Calculated properties

HSE06 hybrid DFT run on sapphire (Al₂O₃), N substituting for O complexed with Zn substituting for Al (NO–ZnAl), charge -1, spin 1/2, about C1 symmetry, nucleus: O with 3 Al at 1.82 to 1.92 Å and 1 Zn at 1.96 Å, 2.9 Å from the atom with the most spin finished: smallest-magnitude principal value of the ¹⁷O hyperfine tensor = -8.70 MHz, intermediate-magnitude principal value of the ¹⁷O hyperfine tensor = -8.85 MHz, oxygen-17 hyperfine interaction tensor eigenvalue farthest from zero = -22.8 MHz, A_iso^core(¹⁷O) = 3.52 MHz
HSE06 hybrid DFT run on β-Ga₂O₃ (C2/m, monoclinic), Ir substituting for Ga (IrGa), charge +1, spin 1/2, on the Ga site with 6 O at a mean 2.00 Å, about Cs symmetry, nucleus: O with 2 Ga at 1.86 to 1.98 Å and 1 Ir at 1.99 Å, 1.99 Å from the atom with the most spin, mean of 2 alike finished: smallest-magnitude principal value of the ¹⁷O hyperfine tensor = 0.75 MHz, intermediate-magnitude principal value of the ¹⁷O hyperfine tensor = 2.35 MHz, oxygen-17 hyperfine interaction tensor eigenvalue farthest from zero = -20.4 MHz, A_iso^core(¹⁷O) = 4.94 MHz
HSE06 hybrid DFT run on monoclinic HfO₂ (P2₁/c, monoclinic), Lu substituting for Hf complexed with Ta substituting for Hf (LuHf–TaHf), charge +1, spin 1/2, about C1 symmetry, nucleus: O with 3 Hf at 2.06 to 2.16 Å, 2.65 Å from the atom with the most spin finished: smallest-magnitude principal value of the ¹⁷O hyperfine tensor = 0.17 MHz, intermediate-magnitude principal value of the ¹⁷O hyperfine tensor = 0.31 MHz, oxygen-17 hyperfine interaction tensor eigenvalue farthest from zero = -35.9 MHz, A_iso^core(¹⁷O) = 10.1 MHz
HSE06 hybrid DFT run on ZrHfO₄ (Pc, monoclinic), C substituting for O complexed with Ti substituting for Hf (CO–TiHf), polar orthorhombic phase, Hf and Zr in alternate (001) planes, charge -1, spin 1/2, on the O site with 2 Hf and 1 Zr at a mean 2.11 Å, about C1 symmetry, nucleus: O with 1 Hf at 2.07 Å, 2 Zr at 2.08 to 2.19 Å and 1 Ti at 2.42 Å, 2.79 Å from the atom with the most spin (remark: this charge is never the stable one) finished: smallest-magnitude principal value of the ¹⁷O hyperfine tensor = -15.8 MHz, intermediate-magnitude principal value of the ¹⁷O hyperfine tensor = -16.0 MHz, oxygen-17 hyperfine interaction tensor eigenvalue farthest from zero = -29.7 MHz, A_iso^core(¹⁷O) = 3.34 MHz